RPBE//r2SCAN+rVV10 gives the reaction SiH4(g) → SiH3* + H* (dissociative adsorption; SiH3 goes to the Si rest atom and H to the Si adatom) at an adatom and the nearest rest atom (bare Si and bare Si) on clean Si(111)-2×2 with adatoms (1.54 nm² cell) (remark: not checked against measurements) an E_ads before reaction (negative = bound) of 0.13 eV and a reaction energy ΔE, separated reactants → product of -1.34 eV. HSE06-D3(BJ)//r2SCAN+rVV10 with a CCSD(T) cluster correction gives the etch step (*O)2SiCl2 + HF(g) → (*O)SiCl2F + *OH (HF breaking the Si-O back bond; once the site has reacted with 1 HCl) on OH-terminated SiO₂(101) (α-cristobalite, single silanols, 4.9 OH nm⁻²) (in-plane cell area of 1.63 nm²) (remark: not checked against measurements) an adsorption energy E_ads before reaction (negative = exothermic) of -0.59 eV and a ΔE (separated reactants → product) of 0.08 eV.